We ran HSE on a silicon-on-phosphorus substitution (SiP) (next to 1 B) in Al3B2P2As3 (space group R3m) (on 1 of 6 sublattice sites) and found that its computed widest gap near the Fermi level is 1.058 eV and its computed gap between filled and empty levels is 0.000 eV.